| Formula | Symmetry | Functional | Result |
|---|---|---|---|
| MnIrZn4 | C2/m | HSE | near-Fermi-level density of states (DOS, window half-width ≈ 0.4 eV) 0.165 states/eV per atom; highest spin moment of any atom 4.257 μ_B |
| PuB12 | Fm-3m | DFT-LDA | near-Fermi-level density of states (DOS, window half-width ≈ 0.4 eV) 0.290 states/eV per atom; degree of spin polarisation around EF 31.19 %; highest spin moment of any atom 4.173 μ_B |
| LuCu4Al8 | I4/mmm | HSE | near-Fermi-level density of states (DOS, window half-width ≈ 0.4 eV) 0.203 states/eV per atom |
| NiSn4 | P3_121 | GGA-PBEsol | near-Fermi-level density of states (DOS, window half-width ≈ 0.4 eV) 0.445 states/eV per atom |